Simulation summary

Crystal, Space group, Functional, m*_DOS (electrons) [mₑ], Conduction band effective density of states Nc at 300 K [cm^-3], E_CB2 − E_CB1 [eV], Hole effective mass mp* [mₑ], Density of states effective mass of holes [mₑ], Effective density of states in the valence band at 300 K [cm^-3]
Tl3As2Br9, Cm, r²SCAN+rVV10, 0.37, 5.6e+18, 0.71, 1.2, 2.6, 1e+20